{"compound": "Zr4NiAg", "space_group": "P4/mcc", "system": "(101) surface, 8.2 Å film", "method": "WC", "average DOS within approximately ±0.2 eV of the Fermi level [states/eV per atom]": 1.292}
{"compound": "triclinic Cd2Al10Ag3Au9Sr6", "space_group": "P1, triclinic", "system": "middle dopant pair", "method": "r2SCAN+SOC", "average DOS within approximately ±0.4 eV of the Fermi level [states/eV per atom]": 0.451}
{"compound": "cubic Pd3Cu intermetallic", "space_group": "Pm-3m, cubic", "method": "PET-OMAD-S (machine-learned potential)", "mean atomic volume [Å³ per atom]": 13.8}
{"compound": "Fe3Co3Pd", "space_group": "I4mm", "method": "BEEF-vdW", "net magnetization [μ_B/atom]": 1.92}